We ran r2SCAN+rVV10 on trigonal PaGaInCl6 [P-31c] and found that its electron effective mass m* is 39.00 m₀. When orthorhombic Ni2BaN4 [Cmmm] is calculated with r²SCAN, the PDOS(EF) of barium 5d orbitals per eV per atom of Ba is 0.20, the PDOS(EF) of nickel 3d orbitals per eV per atom of Ni is 0.23 and the PDOS(EF) of nitrogen 2p orbitals per eV per atom of N is 0.13. When orthorhombic Zn5Ba2Si [Cmcm] is calculated with r²SCAN, the real part of the dielectric constant at a wavelength of 633 nm is -10 and the imaginary part of the dielectric function at 633 nm is 20. We ran r²SCAN on tetragonal Cu2CaGeSe4 [I-42m] and found that its Cu 3d orbital occupancy per atom is 9.8, its barycentre of the filled part of the Cu 3d band referenced to the valence band edge Ev is -1.73 eV, its Ge 4s orbital occupancy per atom is 1.3, its barycentre of the filled part of the Ge 4s band referenced to the valence band edge Ev is -10.09 eV, its Ge 4p orbital occupancy per atom is 2.2 and its Se 4p orbital occupancy per atom is 4.8. When hexagonal SnKSb [P63mc] is calculated with r2SCAN+rVV10, the K 3p orbital occupancy per atom is 6.0, the barycentre of the filled part of the K 3p band referenced to the valence band edge Ev is -15.16 eV, the Sn 5s orbital occupancy per atom is 1.6, the barycentre of the filled part of the Sn 5s band referenced to the valence band edge Ev is -6.99 eV, the Sn 5p orbital occupancy per atom is 2.6 and the barycentre of the filled part of the Sn 5p band referenced to the valence band edge Ev is -2.57 eV. We ran r²SCAN on RuPt2 [I4/mmm] and found that its abs. cross section per particle volume (small sphere in water, 400–700 nm) is 8.2 μm²/μm³ and its abs. cross section per particle volume (small sphere in water, 700–1350 nm) is 1.8 μm²/μm³. We ran r2SCAN+rVV10 on Rb3Nb2S11 [P21/c] and found that its mn* at 6° to the bc-plane normal is 4.0 m₀, its electron effective mass along b is 7.7 m₀ and its effective electron mass at 6° to the c direction is 13 m₀. We ran r2SCAN+rVV10 on trigonal EuGe3I8 [P3m1] and found that its I 5p orbital occupancy per atom is 5.1 and its barycentre of the filled part of the I 5p band referenced to the valence band edge Ev is -3.77 eV.